## ferroelectric o-phase (Pca21) ZrO2 (001) layer between two grounded W (110) contacts, 8 cation planes thick, bcc W strained to fit the film, abrupt single-domain model, polarization counted from cubic fluorite, with 1/2 H added for each outermost cation at its top interface, polarized toward the top interface, planes counted from the interface that the polarization points away from
r²SCAN+rVV10 results
remark: not checked against measurements
PDOS of cation plane 7 at the Fermi level: 0.0069 per eV per cation
PDOS of cation plane 8 at the Fermi level: 0.15 per eV per cation

## a shorted capacitor of polar (Pca21) Hf0.5Zr0.5O2 (001) between Ti-ended TiN(111) electrodes, 8 cation planes thick, ordered alloy, rock-salt TiN strained to fit the film, abrupt single-domain model, polarization counted from cubic fluorite, with W in place of all the outermost cations and 1 O added for each outermost cation at its top interface, polarized away from the top interface, planes counted from the interface that the polarization points away from
r²SCAN+rVV10 results
remark: not checked against measurements; the film became distorted at an interface
PDOS of cation plane 7 at the Fermi level: 0.035 per eV per cation
PDOS of cation plane 8 at the Fermi level: 0.31 per eV per cation

## a shorted capacitor of wurtzite Al0.67Sc0.33N (0001) between Pt(111) electrodes, 8 cation planes thick, ordered alloy with zigzag chains of the rarer cation, fcc Pt strained to fit the film, single domain, with 1/3 O added for each outermost cation at its top interface, polarized toward the top interface, planes counted from the interface that the polarization points away from
r²SCAN+rVV10 results
remark: not checked against measurements; an interface reacted
PDOS of cation plane 7 at the Fermi level: 0.0018 per eV per cation
PDOS of cation plane 8 at the Fermi level: 0.029 per eV per cation

## metal-ferroelectric-metal stack of (001)-oriented P4mm PbZr0.5Ti0.5O3 and Cr(001) electrodes at zero bias, 16 cation planes thick, ending in (Zr,Ti)O2 below and PbO above, ordered alloy, bcc Cr strained to fit the film, abrupt single-domain model, polarized away from the top interface, planes counted from the interface that the polarization points away from
r²SCAN+rVV10 results
remark: not checked against measurements
PDOS of cation plane 7 at the Fermi level: 0.0013 per eV per cation
PDOS of cation plane 8 at the Fermi level: 0.017 per eV per cation
PDOS of cation plane 9 at the Fermi level: 0.0011 per eV per cation
PDOS of cation plane 10 at the Fermi level: 0.033 per eV per cation
PDOS of cation plane 11 at the Fermi level: 0.0017 per eV per cation
PDOS of cation plane 12 at the Fermi level: 0.053 per eV per cation

## a shorted capacitor of polar (Pca21) Hf0.5Zr0.5O2 (001) between Hf-ended HfN(111) electrodes, 8 cation planes thick, ordered alloy, rock-salt HfN strained to fit the film, abrupt single-domain model, polarization counted from cubic fluorite, polarized from bottom to top, with one O moved from the film's outermost layer into the electrode at the top interface, one per 79 Å², neutral cell, planes counted from the interface that the polarization points away from
r²SCAN+rVV10 results
remark: not checked against measurements; the electrode is strained by up to 5.3%; the film became distorted at an interface
PDOS of cation plane 7 at the Fermi level: 0.080 per eV per cation
PDOS of cation plane 8 at the Fermi level: 0.31 per eV per cation

## wurtzite Ga0.67Sc0.33N(0001) film sandwiched between Ir-terminated IrAl(001) electrodes under short-circuit conditions, 8 cation planes thick, ordered alloy with zigzag chains of the rarer cation, CsCl-type IrAl strained to fit the film, abrupt single-domain model, planes counted from the interface that the polarization points away from
r²SCAN+rVV10 results
remark: not checked against measurements
PDOS of cation plane 7 at the Fermi level: 0.021 per eV per cation
PDOS of cation plane 8 at the Fermi level: 0.066 per eV per cation